formula, space group, case, method, remark, result
IGZO, -, "primary knock-on oxygen atom, Ga/Zn-ordered layered cell with b shortest and c longest, coordinated by 2 Ga and 2 Zn, 182-atom cell, 0 K, kick direction [0.73 1 0.09], 38° off the closest bond direction, missing the O atom 3.2 Å downrange by 0.5 Å, one MD trajectory at 15.7 eV recoil energy", r²SCAN molecular dynamics, "may be off, as a trajectory didn't conserve energy well; may depend on the k-points and the cell's size", potential energy over the perfect crystal's (at 2.45 fs) 1.08 eV; potential energy over the perfect crystal's (at 4.09 fs) 3.06 eV; potential energy over the perfect crystal's (at 5.77 fs) 5.31 eV; potential energy over the perfect crystal's (at 8.52 fs) 5.45 eV; potential energy over the perfect crystal's (at 12.66 fs) 4.21 eV; potential energy over the perfect crystal's (at 19.04 fs) 7.52 eV
Al4Sb3As, P-43m, "interstitial C, an ordered alloy", DD-RSH-CAM, "a lower state may be missing; spin-orbit coupling matters here, and is left out; this method missed its lab check", transition level above valence band (+1/0) 0.35 eV; transition level below conduction band (+1/0) 1.13 eV; transition level above valence band (0/-1) 0.88 eV; transition level below conduction band (0/-1) 0.59 eV; transition level above valence band (-1/-2) 1.14 eV; transition level below conduction band (-1/-2) 0.33 eV
Pt(MeCp)Me3 adsorbed on bare hexagonal La2O3(0001), -, "molecular adsorbate, areal density 0.83 nm⁻²", HSE06-D3//r²SCAN+rVV10, not checked against measurements, adsorption energy (negative if bound) -1.08 eV
the reaction SiCl4* → SiCl3* + Cl* on Ru/Si-terminated CsCl-type RuSi(110) precovered with 14.4 Si per nm², -, 0.97 nm² cell, harmonic transition-state theory on rev-vdW-DF2, this method missed its lab check on clean surfaces' barriers; DFT didn't follow the whole path, log10 of the forward rate constant in s⁻¹ (200 °C) 3.6; log10 of the forward rate constant in s⁻¹ (300 °C) 5.1; log10 of the forward rate constant in s⁻¹ (400 °C) 6.2; log10 of the reaction probability per collision from the gas (300 °C) -7.3
P replacing one Si atom near the interface of the Si4O5N2/Si(001) stack after H addition, -, "Si side of interface 1, d = 1.0 Å", HSE, one site in one model; one charge is only metastable; this method missed its lab check, transition level above valence band of Si (+1/0) -0.15 eV
H-terminated Ge(001)-(2×1) except at the reaction site, -, "reaction Cl* + H* → HCl(g) (recombinative desorption) at facing atoms of two dimer rows (Ge-Cl and Ge-H), in-plane supercell area 2.56 nm²", rev-vdW-DF2//r²SCAN+rVV10, "not checked against measurements; a state with two lone dangling bonds may have a lower, spin-polarized form", reaction energy (to the separated products) 2.19 eV
α-quartz silica, -, "complex formed by oxygen-site fluorine and oxygen-site sulfur, overall spin moment 1 μB when the defect charge is 0, 0 μB when it is -1, metastable arrangement when it is 0", DD-r²SCAN, it has rearranged away from the named sites; one charge is never the lowest (negative U); such values missed their lab check, vertical emission energy if radiative (electron capture at charge 0) 0.77 eV; vertical photoionization energy (electron release from charge -1) 6.40 eV; vertical emission energy if radiative (hole capture at charge -1) 4.18 eV; vertical photoionization energy (hole release from charge 0) 9.81 eV
near-interface V_O–H defect in the o-HfO2(100)/a-SiO2 stack, -, "0.3 Å from interface 1, on the orthorhombic HfO2 side", HSE, one site in one model; includes a wider rearrangement of the stack; not checked against measurements, binding energy (positive if bound) relative to interstitial H 6.4 Å into the amorphous SiO2 (Fermi level at the CBM of orthorhombic HfO2) -0.02 eV
a-Si3N4 with 4.3 NH2/nm² and 4.3 NH/nm², -, "etch step (*N)2(*NH)Si(NH2) + HCl(g) → (*N)2(*NH)SiCl + NH3(g) (HCl replacing NH2), reacting Si initially has N nearest neighbors at 1.71, 1.71, 1.81 and 1.85 Å and loses its bond to the one at 1.71 Å, 1.16 nm² cell", transition-state theory on r²SCAN+rVV10, "this method missed its lab check on barriers; a higher saddle may lie on the way; a proton is already shared or passed in the adsorbed state; its edge-sharing tetrahedra may be unusually reactive; one patch of a glass that a learned potential made; one site of one small amorphous model; the saddle covers only a later part of the step; the surface is metastable, as it has a lower form", "log10 of the rate constant of crossing the barrier in s⁻¹ (from the adsorbed state, 25 °C) -15.1; log10 of the rate constant of crossing the barrier in s⁻¹ (from the adsorbed state, 250 °C) -3.1; log10 of the rate constant of crossing the barrier in s⁻¹ (from the adsorbed state, 600 °C) 3.2"
ZnO, P63mc, "Cd on Zn's site at the threading edge (a-type) dislocation, Burgers vector 1/3⟨11-20⟩, line along [0001], glide plane (1-100), core structure: 8 ring, one defect per 10.4 Å of line", r²SCAN, this method missed its lab check in Si, "binding energy to the dislocation (positive if they attract, Fermi level 0.18 eV above the valence band) 0.89 eV; binding energy to the dislocation (positive if they attract, Fermi level 1.19 eV above the valence band) 0.89 eV"
N on O's site near the interface of amorphous HfO2 on amorphous InGa3Zn2O8, -, "0.6 Å into the amorphous InGa3Zn2O8 from interface 1, at a site bonded to 1 Ga + 1 Hf + 1 Zn", HISS, one site in one model; the glass itself may hold the carrier; includes a wider rearrangement of the stack; not converged with the cell's size; the same calculation in HSE06 missed its lab check, transition level above valence band of amorphous InGa3Zn2O8 (+3/+2) 2.92 eV; transition level above valence band of amorphous InGa3Zn2O8 (+2/+1) 3.36 eV; transition level above valence band of amorphous InGa3Zn2O8 (+1/-1) 3.29 eV
HfZrO4, Cmmm, Rh on Hf's site, r²SCAN, -, "distance from the Rh atom to its nearest neighbour, O (charge +2) 1.94 Å; displacement of the Rh atom from the lattice site (charge +2) 0.00 Å; distance from the Rh atom to its nearest neighbour, O (charge -1) 2.07 Å; displacement of the Rh atom from the lattice site (charge -1) 0.00 Å; distance from the Rh atom to its nearest neighbour, O (charge -2) 2.10 Å; displacement of the Rh atom from the lattice site (charge -2) 0.00 Å"
"GaN(10-10) terminated by one NH2 per top Ga and one H per top N, loaded with 6.1 HCl/nm²", -, 0.99 nm² slab cell, r²SCAN+rVV10, -, mean Bader charge before the modification (lifted surface N bonded to 1 H of the added atoms) -1.31 e; mean Bader charge after the modification (lifted surface N bonded to 1 H of the added atoms) -1.14 e
formation of [Ce(C5H7O2)2(H2O)4]⁺ from [Ce(C5H7O2)(H2O)7]²⁺ and C5H7O2⁻ with release of 3 H2O in aqueous solution, -, "ligand, in any protonation state: acetylacetonate", ωB97M-V/C-PCM//B3LYP-D4 with no outer waters, the same calculation in ωB97M-V/SMD missed its lab check, log10 of the binding constant at 25 °C 14.3
"5-atom Zn nanocluster on the (0001) face of 4H-SiC, with one hydrogen atom bound to each outermost silicon atom", -, adsorbed without reacting with the surface, GGA-PBEsol, "the same calculation in r2SCAN+rVV10 missed its lab check; a larger cell may hold a lower, longer shape", energy of the heaped or upright form less the flat-lying form -0.30 eV
reaction SiH3N(CH3)2* → N(CH3)2* + SiH3* on Ni-terminated δ-Ni2Si(100) (axes b < a < c) precovered with 13.4 Si per nm², -, slab cell with a surface area of 1.05 nm², RPBE//rev-vdW-DF2, the surface itself rearranges; it binds differently on the clean surface, "energy of the transition state less that on the clean surface, both relative to the gas 0.74 eV"